Simulation summary

zirconium disilicide (ZrSi2) [Cmcm] (0.2 at.% Zr-rich) was studied in r2SCAN + transition-state theory with r2SCAN vibrations (remark: this method missed its lab check on diffusion in compounds; a lower path may exist), where its diffusion activation energy Q of Zr in the c direction at 300 °C (net atomic transport, not tracer) equals 2.04 eV, its log₁₀ of the c-axis Zr diffusivity for net mass transport (not the tracer diffusivity) in cm²/s at 100 °C equals -35.5, its log₁₀ of the c-axis Zr diffusivity for net mass transport (not the tracer diffusivity) in cm²/s at 300 °C equals -25.9, its log₁₀ of the c-axis Zr diffusivity for net mass transport (not the tracer diffusivity) in cm²/s at 400 °C equals -23.3, its frequency factor D0 for net transport of zirconium along c, as distinct from tracer diffusion equals 9e-09 cm²/s and its ΔV* for Zr diffusion ∥ c (net transport, not tracer) equals -1.43 atomic volumes.
Within r2SCAN+rVV10, a gain peak (mostly the antisymmetric Si-O stretch of O bonded to two Si) in the infrared difference spectrum (after less before, reacting groups only, field normal to the surface, 20 cm-1 line width) of the step O-H* + SiMe3(NMe2) → O-SiMe3* + HNMe2 on (OH + H)/Si(100)-(2×1) with one pair on every dimer and all pairs oriented alike along the row (A_cell = 1.2 nm²) (remark: the product may have lower forms) is found to have a vibrational frequency in the harmonic approximation of 1034 cm^-1.
e + SnCl3(NC4H8) → Cl + SnCl2(NC4H8)+ + 2e (dissociative ionization, gas phase) (ligand: pyrrolidino) was studied in PBE0-D3(BJ)//ωB97X-D3(BJ) (remark: not checked against measurements), where its reaction threshold energy from thermochemistry at 0 K equals 11.06 eV.
CCHCHC(C)C/Ru(0001) was studied in rev-vdW-DF2, where its minimum adsorbate–surface C–Ru distance equals 1.97 Å, its maximum C-C bond length within the adsorbate equals 1.51 Å and its max. C-H bond length (adsorbate) equals 1.10 Å.
Within r2SCAN+rVV10 on rescaled rev-vdW-DF2 geometries, Mg in place of one Ni atom 1.7 Å below the Ni/Si-terminated NiSi(111) surface (axes b < a < c, Mg relaxes off the site) (remark: the same calculation in rev-vdW-DF2 missed its lab check on pure metals; a host atom moved far off its site; metastable, as a structure with a displaced host atom lies lower) is found to have a substitution energy of Mg for Ni relative to solid Mg and ferromagnetic bulk Ni of 1.88 eV and a seg. energy (ref. like site at depth 4.0 Å, negative favors this site) of -0.81 eV.
Within r2SCAN (VASP), C on Si's site at the single Shockley stacking fault (3,1) on (0001) in SiC [P63mc] (4H polytype, Zhdanov numbers counted towards the Si face, charge 0) is found to have a V_rel (far from the fault) of -9.6 Å3.
Os on Al's site in wurtzite AlN [P63mc] (charge +1) was studied in r2SCAN meta-GGA, where its mean Bader charge on 3 N atoms at 2.0 Å from the defect centre equals -1.94 e, its Bader atomic charge at a single N site (distance to defect centre: 2.1 Å) equals -2.01 e, its Bader atomic charge at a single N site (distance to defect centre: 2.7 Å) equals -2.33 e, its mean Bader charge on 3 Al atoms at 2.9 Å from the defect centre equals 2.40 e, its mean Bader charge on 6 Al atoms at 3.2 Å from the defect centre equals 2.40 e and its Bader atomic charge at a single Al site (distance to defect centre: 3.3 Å) equals 2.40 e.
the gas-phase oxidative addition of HI to Ni(CO)3 to form NiHI(CO)3 was studied in ωB97X-D3(BJ), where its singlet TS entropy with respect to the isolated reactants (step 2 of 2, 298 K, 1 bar) equals -143.1 J/(mol K) and its ΔZPE‡ relative to separated reactants (singlet path, step 2 of 2) equals 7.2 kJ mol⁻¹.
Within r2SCAN on r2SCAN+rVV10 geometries, a C atom (in C6H18N3O3Sn; bonded to 3 H and N; one of 5 alike) of the adsorbed product of the step O-Sn(NMe2)3* + O3 → O-Sn(NMe2)2(NMeCH2-OOOH)* (earlier: Sn(NMe2)4 binds at O-H and loses NMe2 as HNMe2) on (101) face of alpha-cristobalite SiO2 carrying 4.9 hydroxyls per square nanometre as single silanols (adsorption density 0.61 nm⁻²) (remark: the product may have lower forms) is found to have a Q_Bader of C (ground state) of 0.34 e, a C Bader charge (core-hole state, incl. hole charge) of -0.78 e, a Bader electrons gained by the adsorbate upon core-hole creation (overestimates the charge transfer) of 0.07 and a max–min spread in initial-state C 1s chemical shifts among like atoms of 0.54 eV.
Within optB88-vdW//rev-vdW-DF2, the reaction Cu(hfac)2(g) + 2 [AlCl3]2(g) + 4 H2(g) → CuAl2(s) + 2 Al(hfac)Cl2(g) + 8 HCl(g) (hfac: hexafluoroacetylacetonate) (remark: this method missed its lab check, putting depositions too far uphill) is found to have an electronic energy of reaction of 5.76 eV, a ΔrG at 200 °C, pi = 1 bar for every gas of 3.54 eV, a ΔrG at 300 °C, pi = 1 bar for every gas of 3.09 eV and a ΔrG at 400 °C, pi = 1 bar for every gas of 2.64 eV.
the aqueous cleavage of the Si-O bond of SiF3-OB(OH)2 (a cluster model of borosilicate glass) by HF with H3O⁺ (3 further explicit waters, etchant at 1 mol/L, its parts already together, associative path) was studied in r2SCAN-D4/SMD//B3LYP-D4 (remark: this method missed its lab check; the change with temperature is unreliable), where its log10 of the per-bond transition state theory rate in s⁻¹ at 80 °C with 1 M preformed etchant complex equals 5.0.
Within ωB97X-D3(BJ), gaseous c-C4F6⁺ (doublet, cation of: hexafluorocyclobutene) is found to have a min. Hirshfeld spin on one C atom of 0.03 and a highest carbon atomic spin population (Hirshfeld) of 0.32.
Within rev-vdW-DF2//r2SCAN+rVV10, the reaction O-H* + Hf(NMe2)4 → O-Hf(NMe2)3* + HNMe2 (Hf(NMe2)4 = tetrakis(dimethylamido)hafnium) at a full inhibitor layer of 3-hexyne (bound by hexyne + H* → C6H11*; 2.8 per nm²) on Cu2O(100) model of the Cu native oxide, with 5.6 bridging OH sites per nm² (slab cell with a surface area of 1.43 nm²) (remark: not checked against measurements) is found to have an apparent barrier (transition state vs. separated reactants) of 1.60 eV, an activation barrier from the adsorbed state of 2.09 eV, a reaction energy to the adsorbed products, relative to the separated reactants of 1.63 eV and an overall reaction energy, separated reactants to separated products of 0.81 eV.
Within transition-state theory on HSE06-D3(BJ)//r2SCAN+rVV10, (cyclopentadienyl)tris(dimethylamido)hafnium adsorbed on a full inhibitor layer of 1,2,4-triazole (bound by triazole + NH2* → C2H2N3* + NH3; 3.4 per nm²) on a-Si3N4 slab terminated by NH2 (4.3 nm⁻²) and NH (4.3 nm⁻²) (slab cell with a surface area of 1.16 nm²) (remark: not checked against measurements; one patch of a glass that a learned potential made; the slab has a lower form; with estimated vibrations) is found to have a log10(k_des/s⁻¹) for molecular desorption at 150 °C of 12.0.
Within r2SCAN meta-GGA, Ru–vacancy pair on the Al sublattice in ruthenium monoaluminide (RuAl) [Pm-3m] (remark: not checked against measurements; its lowest form is Ru vacancy plus 2 × Ru on Al's site; uses lower magnetic states in which it wasn't relaxed) is found to have a pairing energy for Ru vacancy and 2 × Ru on Al's site (> 0 is attractive) of 0.36 eV.
An Y-on-Zr substitution (Y_Zr) in zirconium(IV) silicate (ZrSiO4) [I4_1/amd] (charge-state-specific ground-state geometry) was studied in DD-r2SCAN (remark: the supercell may bias an open shell's anisotropy; not checked against measurements), where its change in formation energy per unit tensile biaxial strain in the (001) plane for charge state +1 with the Fermi level at the valence band maximum equals -193 meV/%, its lowest slope of formation energy vs. tensile strain among defect orientations, uniaxial stress along [100], charge +1, Fermi level at the valence band maximum equals -112 meV/% and its upper limit over orientations of the formation energy vs. tensile strain slope, uniaxial stress along [100], charge +1, Fermi energy at the valence band edge equals -71 meV/%.
SiH2Cl2(ads) → SiHCl2(ads) + H(ads) on HfSi(210) (Si termination, b < c < a setting) was studied in RPBE//rev-vdW-DF2 (remark: not checked against measurements), where its ΔEr (each adsorbed species calculated separately) equals -0.15 eV.
(cyclopentadienyl)tris(dimethylamido)hafnium adsorbed on a full inhibitor layer of aniline (bound by aniline + OH* → C6H6N* + H2O; 4.2 per nm²), less one molecule per cell, on amorphous HfO2 with 6.7 OH per nm² (1.19 nm² cell, gas at 10 Pa) was studied in transition-state theory on optB88-vdW//r2SCAN+rVV10 (remark: not checked against measurements; one patch of a glass that a learned potential made; with estimated vibrations), where its log₁₀ of the equilibrium fractional surface coverage of the undissociated molecule at 250 °C, reactions excluded equals -5.8.
the reaction CH3CCH2* → CH2CCH2* + H* on N-terminated ε-TaN(10-11) was studied in rev-vdW-DF2 (remark: this method missed its lab check), where its forward barrier Ea,fwd, referenced to the adsorbed reactant equals 0.38 eV.
gaseous Ti(OiPr) (name: isopropoxotitanium) was studied in CCSD(T)//ωB97X-D3(BJ) (remark: not checked against measurements), where its negative-ion vertical detachment energy equals 0.95 eV.
Within CCSD(T)//ωB97X-D3(BJ), the gas-phase reaction e + SiClBr2I → SiBr2I + Cl⁺ + 2e (remark: not checked against measurements) is found to have a reaction threshold energy from thermochemistry at 0 K of 17.32 eV.
Within r2SCAN meta-GGA, a Si dangling bond (backed by three O) near the interface of SiO2 on Si0.75Ge0.25(001) strained to Si (3.6 Å into the amorphous SiO2 from interface 2, total charge 0, reaction: Si• + HF → Si-F + H) (remark: one path at one site in one model; the released atom ends up bonded, not free; only H's modes are counted; not checked against measurements) is found to have a zero-point energy contribution to the forward reaction barrier for hydrogen (¹H) of -0.182 eV, a ZPE(TS) − ZPE(initial state), D isotope of -0.129 eV, a ΔZPE‡_rev (H) of -0.120 eV, a zero-point contribution to the barrier of the back reaction with deuterium of -0.085 eV, a ΔZPE of reaction for H of -0.062 eV and a ZPE correction to ΔE_rxn with D in place of H of -0.044 eV.
the Br⁻ + AsClBr⁺ ion-pair channel of gas-phase AsClBr2 under electron impact was studied in ωB97M-V//ωB97X-D3(BJ) (remark: not checked against measurements), where its reaction threshold energy from thermochemistry at 0 K equals 7.74 eV.
the gas-phase reaction Hf(OMe)3(OEt) → Hf(OMe)2(OEt) + OMe was studied in a collision-limit estimate on CCSD(T)//PBE0-D3(BJ) (remark: not checked against measurements), where its log10 of the upper limit to the high-pressure-limit rate constant (s⁻¹) at 200 °C equals -34.9, its log10 of the upper limit to the high-pressure-limit rate constant (s⁻¹) at 300 °C equals -25.3 and its log10 of the upper limit to the high-pressure-limit rate constant (s⁻¹) at 400 °C equals -18.5.